DFT results

rev-vdW-DF2//r²SCAN+rVV10 run on solid Cu2O (Pn-3m), etch reaction 1/2 Cu2O(s) + HCl(g) + NH3(g) → CuCl(NH3)(g) + 0.5 H2O(g) (remark: only r2SCAN+rVV10 has a lab check's verdict) finished: total reaction energy per atom removed = -0.34 eV
rev-vdW-DF2 run on Al(CH3CH(CH2)CH3)* → Al* + CH3CH(CH2)CH3* on Al-terminated Ni2Al3(10-11) (remark: this method puts whole depositions too far uphill) finished: ΔE of reaction with adsorbates at infinite separation = -0.24 eV
PBEsol on HSE06 geometries run on beta-Ga2O3 (C2/m), interstitial C, charge +1, spin 1/2, about C1 symmetry, nucleus: Ga with 6 O at 1.92 to 2.14 Å, 4.58 Å from the atom with the most spin (remark: this charge is never the stable one; the isotropic part lacks core polarization) finished: ⁶⁹Ga isotropic hyperfine coupling = 97.1 MHz, b(⁶⁹Ga) (axial hf term, A∥ = a + 2b) = 1.91 MHz
rev-vdW-DF2 run on the reaction (CH3)2NNH2* → CH3N(CH2)NH2* + H* on Ru(0001) precovered with 1.3 cod per nm², 1.59 nm² cell, cod: 1,5-cyclooctadiene (remark: this method missed its lab check on clean surfaces' barriers; any barrier to entering the layer is left out) finished: ETS relative to the gas-phase reactant = -0.80 eV
B3LYP-D4/C-PCM run on first transition state in the aqueous cleavage of the Si-N bond of Si(OSiH3)3-NHSiH3 (a cluster model of silicon oxynitride) by HF with H3PO4, 3 further explicit waters, etchant at 1 mol/L, its parts already together, associative path; at this point: Si-F forms and 2 H transfers finished: internuclear distance of the scissile Si–N bond to the leaving group = 1.845 angstrom, imaginary-mode frequency νi (magnitude) = 200 cm-1, silicon–fluorine separation along the forming bond = 2.379 angstrom, bond angle between the attacking and departing groups = 179 degrees
ωB97X-D3(BJ) run on the reactant complex of the gas-phase ligand exchange BBr3 + Al(C2H5)3 → BBr2CH2CH3 + Al(C2H5)2Br, singlet finished: Al-Br internuclear distance for the bond formed in going from reactants to products = 4.51 angstrom, MBO of the Al–Br bond that forms in the reaction = 0.02
DFT-r2SCAN run on zinc-blende InP (F-43m), defect pair of Cd at the In position and a P-site vacancy, defect charge of +2 (remark: such values missed their lab check, which had only other elements; one k-point can split like atoms by about 0.3 eV) finished: initial-state P 2p core-level binding-energy shift relative to the perfect crystal, averaged over 3 atoms 3.1 Å from the defect center = 0.22 eV, initial-state In 3d core-level binding-energy shift relative to the perfect crystal, averaged over 3 atoms 3.9 Å from the defect center = 1.12 eV, initial-state In 3d core-level binding-energy shift relative to the perfect crystal, averaged over 3 atoms 4.3 Å from the defect center = 0.33 eV, initial-state P 2p core-level binding-energy shift relative to the perfect crystal, averaged over 2 atoms 4.5 Å from the defect center = 0.63 eV, initial-state In 3d core-level binding-energy shift relative to the perfect crystal, averaged over 3 atoms 5.1 Å from the defect center = 0.26 eV, initial-state P 2p core-level binding-energy shift relative to the perfect crystal, averaged over 3 atoms 5.5 Å from the defect center = 0.67 eV
DFT-r2SCAN run on regular As-As bond near the Al2O3/As-terminated GaAs(001) interface, 1.5 Å into the GaAs from interface 2, the lower As-terminated (001) face of GaAs against Al2O3, total charge 0, reaction: among the atoms of As-As + H2, a step that breaks As-As, As-H, As-H, O-Al and Al-H and forms As-H, As-H and As-H (remark: one path at one site in one model; a more direct path may be much lower; more than one step, with one saddle converged; r2SCAN's zero-point terms may not suit the hybrids; only H's modes are counted; not checked against measurements) finished: ΔE_ZPE‡ (forward, H) = 0.005 eV, zero-point energy correction to the forward activation energy, with deuterium = 0.004 eV, zero-point correction to the reverse barrier with hydrogen = 0.001 eV, ΔE_ZPE,rev (D) = 0.001 eV, reaction ZPE change, products minus reactants, with ¹H = 0.004 eV, change in reaction energy due to zero-point energy, deuterated = 0.003 eV